Computed values

| crystal | symmetry | case | method | remark | result |
|---|---|---|---|---|---|
| CH$_{3}$CHCHC* on Al-terminated Ni$_{2}$Al$_{3}$(10$\bar{1}$1) | - | - | rev-vdW-DF2 | - | shortest interfacial C–Al bond, adsorbate C to surface Al 2.05 Å; longest carbon-carbon bond length in the adsorbate 1.50 Å; r(C–H) within the adsorbate 1.10 Å |
| Ru(0001), with a quarter layer of O in hcp hollows (2×2) | - | band of the rock of CH3 bonded to Si (mixed with the antisymmetric Si-C stretch of CH3 bonded to Si; the 3rd highest in wavenumber of 3 such; 3 modes per cell) at the reacting site after the step SiMe3(NMe2) → SiMe3* + NMe2*, simulation cell of 1.0 nm² | DFT-PBEsol | not checked against measurements; the product may have lower forms | I$_{IR}$ per cell (E ⊥ surface) 0.1 km/mol |
| hexagonal NbB$_{2}$ (niobium diboride) | P6/mmm | Os diffusing by the vacancy mechanism, Nb-site substitutional–vacancy pair, vacancy also on the Nb site | DFT-r2SCAN | - | QTAIM charge of Os in the ground-state configuration 0.08 e; m_Os, lowest-energy state 0 Bohr magnetons; ground-state relaxation volume -4.9 Å^3; minimum Os-B distance in the ground state 2.15 Å |
| hydroxylated (001) surface of anatase TiO$_{2}$ with 4.7 terminal OH groups per nm² | - | surface O atom (bonded to 2 Ti, and to Si of the adsorbate; 1.1 Å below the adsorbate-free surface's top heavy atom) beside intact adsorbed trisilylamine, adsorption density 0.78 nm⁻² | r2SCAN on r2SCAN+rVV10 geometries | the real surface's full reconstruction is left out | ground-state partial charge on O from Bader analysis -1.40 e; O Bader charge (core-hole state, incl. hole charge) -0.86 e |
| alpha-quartz silicon(IV) oxide | P3$_{2}$21 | B$_{Si}$ | r2SCAN with HSE06 band edges + a polaron self-interaction correction | such peaks were too low in GaN; this method missed its lab check on levels | PL band maximum ħω_max for radiative capture of a CBM electron in charge state 0 2.25 eV |
| monoclinic As$_{2}$Se$_{3}$ (diarsenic triselenide) | C2/m | Pt$_{i}$ | G0W0 from r2SCAN + r2SCAN+rVV10 relaxation energies | a lower state may be missing; spin-orbit coupling matters here, and is left out; less sure for a partly filled d or f shell; a charge may not be stable; not converged with the cell's size; not checked against measurements | transition level ε(4+/2+) measured from the VBM -0.08 eV |
| wurtzite AlN with Zn on 8.33% of the cation sites and Zr on 8.33% of the cation sites | - | (0001) film at +1% biaxial strain, one quasi-random Al40Zn4Zr4N48 cell, uniform polarization reversal through the layered hexagonal structure | r2SCAN+rVV10 | - | V/N$_{cation}$ at the transition state 19.84 Å^3; transition-state c/a ratio 1.403; calculated E$_{g}$ (at the transition state) 2.18 eV |
| tetragonal Al3 Hf1 | I4/mmm | free-standing (112) nanofilm (thickness 3.05 nm), D0₂₂ structure, 13 atomic layers, 300 K, current along [11$\bar{1}$], by projection on atomic spheres | DFT-r2SCAN | - | fraction of the ballistic conductance carried by layer 7 from the top (Al/Hf) 7.0 % |
| cubic ZrN (zirconium(III) nitride) | Fm$\bar{3}$m | In$_{N}$ | RPBE on r2SCAN geometries | not checked against measurements | E$_{sol}$(In) vs. bulk In and N$_{2}$ 9.61 eV |
| 4H-carborundum | P6$_{3}$mc | As$_{Si}$-Cl$_{C}$ pair, Si at the h site, C at the k site, total moment 0 μB for q = +2 and 1 μB for q = +1, metastable geometry for q = +1 | HISS | such values missed their lab check | emission FWHM at 0 K for electron capture in charge state +2 0.27 eV; emission FWHM at 0 K for hole capture in charge state +1 0.49 eV |
| Cd-substituted wurtzite ZnO (8.33% cation-site substitution) | - | (0001) epitaxial film, -1% biaxial strain, alloy modeled by one Zn$_{44}$Cd$_{4}$O$_{48}$ SQS, polarization reversal of 48 formula units along the lowest path found without constraints | HSE06 on r2SCAN+rVV10 geometries | - | calculated E$_{g}$ (at the transition state) 2.32 eV |
| β-Ga$_{2}$O$_{3}$, clean (010) surface | - | ordered monolayer of the sulfonic acid C8H18O3S (R-SO3H → RSO3* + H*, R = octyl, H* on a surface anion), 4.37 molecules per square nanometre, with 3 in the computational cell | rev-vdW-DF2 | this kind of calculation missed its lab check; such tilts were far too large | avg. tail tilt vs. surface normal 35 deg |
| aniline adsorbed on GaAs(110), with one OH on each top Ga and one H on each top As | - | 0.74 intact molecules per nm² | RPBE-D3//r2SCAN+rVV10 | not checked against measurements; the clean slab may have lower forms; a bond of the surface opens | electronic adsorption energy ΔE$_{ads}$, exothermic negative -0.75 eV |
| unsupported 8-cation-layer (011) slab cleaved from ferroelectric o-ZrO$_{2}$ (Pca21) | - | P ∥ c, F⁻(ads) on the P+ face and H⁺(ads) on the P− face, 1 of each per 38 Å² cell | r2SCAN+rVV10 | not checked against measurements; the bare film is only metastable | E(products) − E(reactants) per pair of charges put on the faces when the bare slab takes up HF -3.418 eV |
| a-InGaZnO (In:Ga:Zn = 4:1:1) | - | O atom (bonded to 2 In and 1 Ga; 3.95 Å from the defect) at an O vacancy with one H 4.1 Å away (charge -1; as H on metal; the missing O was bonded to 3 In and 1 Ga; the metals nearest to the vacant site are In at 1.6 Å, In at 1.7 Å, In at 2.5 Å, In at 3.3 Å and In at 3.4 Å) | DFT-r2SCAN | such values missed their lab check; a learned potential made the glass; it may ionize in a larger cell; metals trap two of the electrons, and in HSE06 such forms are almost never as stable as charge +1 | ¹⁷O quadrupolar coupling constant C_Q 4.32 MHz; η (EFG) 0.58 |
| supported Cu_3 cluster on θ-TaN(0001) terminated by a complete NH layer at the next N positions | - | - | DFT-PBEsol | an idealized termination; the same calculation in r2SCAN+rVV10 missed its lab check; reactions weren't searched for, so a lower one may exist | energy of a surface-bond-breaking form relative to the ground-state intact form -0.22 eV |